According to rVV10, Ag substituting for Sb (site 3 of 3) in hexagonal Sb2Te (P-3m1) (4.17% Ag) has an electronic DOS in a window of about ±0.4 eV centered on the Fermi energy of 0.286 states/eV per atom.

At the MS0 level, intermetallic Ir6Pt4NiPd (P-1) shows an electronic DOS in a window of about ±0.4 eV centered on the Fermi energy of 1.186 states/eV per atom.

At the SOGGA level, Hf substituting for Y in YScIr (P31m) (1 in 9) shows an electronic DOS in a window of about ±0.4 eV centered on the Fermi energy of 0.984 states/eV per atom.

According to optB88-vdW, As substituting for P (next to 3 Ru and 6 Zr) in ZrRuP (P31m) (1 in 9) (remark: doubtful: the average over energy may be far from the value at the Fermi level itself, and can even change the other way) has an electronic DOS in a window of about ±0.4 eV centered on the Fermi energy of 0.523 states/eV per atom.

At the HSE06 level, a neutral vacancy on the In sublattice in gold indium tin antimonide (AuIn2Sn2Sb) (R-3m) (24-atom supercell) (remark: doubtful) shows an electronic DOS in a window of about ±0.4 eV centered on the Fermi energy of 0.416 states/eV per atom.

At the r²SCAN level, Ga substituting for Pt (site 2 of 3) in Sr2Pt4NiGe3 (P-4m2) (12.5% Ga) shows an electronic DOS in a window of about ±0.4 eV centered on the Fermi energy of 0.680 states/eV per atom.

According to GGA-PBEsol, intermetallic Ba2Pd3AgIn4 (C222) has an electronic DOS in a window of about ±0.4 eV centered on the Fermi energy of 0.599 states/eV per atom.

According to HSE06, Pd5BiSe (P4/mmm) has an electronic DOS in a window of about ±0.4 eV centered on the Fermi energy of 0.454 states/eV per atom.

According to HSE06+D3(BJ), hafnium telluride (HfTe) (P4/nmm) (remark: doubtful: it relaxed to a cell whose proportions differ from the given one's by over 8%) has an electronic DOS in a window of about ±0.4 eV centered on the Fermi energy of 0.323 states/eV per atom.

According to GGA-PBEsol, intermetallic Hf4InBi (Cmmm) has an electronic DOS in a window of about ±0.4 eV centered on the Fermi energy of 0.697 states/eV per atom.

At the GGA-PBEsol level, a neutral vacancy on the Si sublattice (next to 2 Ir, 5 Ni and 6 Si) in iridium nickel silicide (IrNi3Si4) (R3) (32-atom supercell) shows an electronic DOS in a window of about ±0.4 eV centered on the Fermi energy of 0.335 states/eV per atom.

According to LDA, a neutral vacancy on the Ni sublattice (5-fold site) in nickel germanide (Ni5Ge3) (P6_3/mcm) (32-atom supercell) has an electronic DOS in a window of about ±0.4 eV centered on the Fermi energy of 0.446 states/eV per atom.

According to rSCAN, B1 indium phosphide has an electronic DOS in a window of about ±0.4 eV centered on the Fermi energy of 0.454 states/eV per atom.

At the GGA-PBEsol level, a neutral Cu-on-Mg antisite (site 1 of 3) in magnesium copper gallium oxide (Mg6CuGaO8) (P4/mmm) (32-atom supercell) shows an electronic DOS in a window of about ±0.4 eV centered on the Fermi energy of 0.186 states/eV per atom.

According to HSE03+SOC, intermetallic AgPdAl3 (P3m1) has an electronic DOS in a window of about ±0.4 eV centered on the Fermi energy of 0.175 states/eV per atom.

According to MS-PBEl, Ti8Al2C3N3 (P3m1) has an electronic DOS in a window of about ±0.4 eV centered on the Fermi energy of 0.404 states/eV per atom.

According to r²SCAN+D3(BJ)-ATM, calcium disilicide (I4_1/amd) has an electronic DOS in a window of about ±0.4 eV centered on the Fermi energy of 0.260 states/eV per atom.

At the r²SCAN+SOC level, Al substituting for Sn (next to 6 Ag and 6 Sn) in intermetallic Au2Ag7Sn3 (Amm2) (on 1 of 9 sublattice sites) shows an electronic DOS in a window of about ±0.4 eV centered on the Fermi energy of 0.291 states/eV per atom.

According to r²SCAN+SOC, a neutral Pd-on-Au antisite in intermetallic PtPd3Au2 (P4/mmm) (24-atom supercell) has an electronic DOS in a window of about ±0.4 eV centered on the Fermi energy of 1.075 states/eV per atom.

At the GGA-PBEsol level, Al substituting for Si (next to 1 Fe, 7 Hf and 1 Si) in hafnium iron silicide (Hf2FeSi2) (C2/m) (on 1 of 12 sublattice sites) shows an electronic DOS in a window of about ±0.4 eV centered on the Fermi energy of 0.566 states/eV per atom.

According to r²SCAN+rVV10, Ga substituting for Ge (site 1 of 3) in lanthanum nickel aluminum germanide (La2Ni3AlGe4) (P-4m2) (12.5% Ga-doped) has an electronic DOS in a window of about ±0.4 eV centered on the Fermi energy of 0.402 states/eV per atom.

According to r²SCAN+D3(BJ)-ATM+SOC, the neutral C interstitial in intermetallic Ba2SrAg6 (P-31m) (27-atom supercell) has an electronic DOS in a window of about ±0.4 eV centered on the Fermi energy of 0.404 states/eV per atom.

According to LDA, C4GeSi4Sn (Cm) has an electronic DOS in a window of about ±0.4 eV centered on the Fermi energy of 0.108 states/eV per atom.

According to HSE06, intermetallic Ru3Co3Ni2Al4 (P2/m) has an electronic DOS in a window of about ±0.4 eV centered on the Fermi energy of 0.369 states/eV per atom, a spin polarization near E_F of -11.11 % and a largest on-site spin moment of 1.731 μ_B.